First-principles data

## ScTi3Bi2P2 (P-3m1), P3m1 ordering, 2% unlike pairs
DFT (LDA) results
remark: doubtful: it includes the strain energy of another functional's geometry
energy relative to the P3m1 order with 24% unlike pairs: -7.895 meV/atom